First-principles data

r2SCAN meta-GGA predicts that tetragonal NbTiY$_2$Ge$_2$ in P$\bar{4}$m2 has an average Bader charge of Y of 1.54 e, an average Bader charge of Ti of 0.99 e, an average Bader charge of Nb of 0.05 e and an average Bader charge of Ge of -2.06 e.
r2SCAN meta-GGA gives tetragonal Zn$_2$Cu$_2$La in I4/mmm an average Bader charge of La of 1.50 e, an average Bader charge of Cu of -0.62 e and an average Bader charge of Zn of -0.13 e.
r2SCAN meta-GGA predicts that orthorhombic ZnCuHf$_2$ in Amm2 has an average Bader charge of Hf of 1.20 e, an average Bader charge of Cu of -1.27 e and an average Bader charge of Zn of -1.14 e.
r²SCAN+rVV10 predicts that monoclinic Np$_2$CeK$_2$S$_6$ in C2/m has an average Bader charge of K of 0.82 e, an average Bader charge of Ce of 1.92 e, an average Bader charge of Np of 1.93 e and an average Bader charge of S of -1.24 e.
r2SCAN meta-GGA gives tetragonal Ga$_4$ZnCu$_3$Sr$_2$ in P$\bar{4}$m2 an average Bader charge of Sr of 1.37 e, an average Bader charge of Cu of -0.52 e, an average Bader charge of Zn of -0.19 e and an average Bader charge of Ga of -0.25 e.
r2SCAN meta-GGA predicts that orthorhombic Ni$_4$Fe in Immm has an average Bader charge of Fe of 0.41 e and an average Bader charge of Ni of -0.10 e.
r2SCAN meta-GGA predicts that YRuCuGe2 in I-4m2 has an average Bader charge of Y of 1.73 e, an average Bader charge of Ru of -0.65 e, an average Bader charge of Cu of -0.09 e and an average Bader charge of Ge of -0.49 e.
r2SCAN meta-GGA predicts that Hf5ZrN3 in C2/m has an average Bader charge of Hf of 0.97 e, an average Bader charge of Zr of 1.20 e and an average Bader charge of N of -2.02 e.
r2SCAN meta-GGA gives tetragonal Pd$_8$La in I4/mmm an average Bader charge of La of 1.45 e and an average Bader charge of Pd of -0.18 e.
r²SCAN+rVV10 predicts that monoclinic ZnFeSb$_6$ in C2/m has an average Bader charge of Fe of -0.03 e, an average Bader charge of Zn of 0.23 e and an average Bader charge of Sb of -0.03 e.
r2SCAN meta-GGA predicts that monoclinic Pt$_2$IrRh$_4$Ni$_2$ in C2/m has an average Bader charge of Ni of 0.32 e, an average Bader charge of Rh of 0.02 e, an average Bader charge of Ir of -0.09 e and an average Bader charge of Pt of -0.31 e.
r2SCAN meta-GGA gives monoclinic Al$_3$Rh$_2$Y$_2$ in C2/m an average Bader charge of Y of 1.62 e, an average Bader charge of Rh of -3.17 e and an average Bader charge of Al of 1.03 e.
r²SCAN+U predicts that orthorhombic MgMn$_2$O$_9$P$_2$ in Pnma has an average Bader charge of Mg of 1.80 e, an average Bader charge of Mn of 1.91 e, an average Bader charge of P of 3.88 e and an average Bader charge of O of -1.49 e.
r2SCAN meta-GGA predicts that hexagonal SnZr$_4$N$_3$ in P6$_3$/mmc has an average Bader charge of Zr of 1.72 e, an average Bader charge of Sn of -0.98 e and an average Bader charge of N of -1.96 e.
r2SCAN meta-GGA gives hexagonal AlGaIr$_2$Ti$_2$ in P$\bar{6}$m2 an average Bader charge of Ti of 1.35 e, an average Bader charge of Ir of -2.37 e, an average Bader charge of Ga of 0.24 e and an average Bader charge of Al of 1.79 e.
r2SCAN meta-GGA predicts that tetragonal TiZr$_4$HfSc$_2$ in P4/mmm has an average Bader charge of Sc of 1.16 e, an average Bader charge of Hf of -0.87 e, an average Bader charge of Zr of -0.28 e and an average Bader charge of Ti of -0.33 e.